Calculated properties

AgInAt₄ (I4̄, no. 82) by DD-RSH-CAM => computed E_g (direct) 2.787 eV